When ZnSnS2 in P-6m2 is calculated with rev-vdW-DF2, the mass density is 3.738 g/cc, the average nearest-neighbor distance ⟨d$_{NN}$⟩ is 2.437 angstrom, the lattice parameter a is 3.842 angstrom, the length of lattice vector c is 17.25 angstrom and the avg. NN distance at the Zn site (3 neighbors) is 2.237 angstrom.